* LuRh4B4 [P42/nmc], r2SCAN structure: DFT-HSE06 ρλ along the a axis at constant λ 13.5 ×10⁻¹⁶ Ω m², (ρ₀λ)_c, constant mean free path 15.3 ×10⁻¹⁶ Ω m², ρλ product (constant mean free path, from the direction-averaged conductivity) 14.1 ×10⁻¹⁶ Ω m²
* gaseous Mo(HCOO)(OH)F2: r2SCAN-D4//ωB97X-D3(BJ) (remark: the singlet is spin-contaminated, so the true gap may be twice this) singlet–triplet energy difference (singlet minus triplet) 45.0 kJ mol⁻¹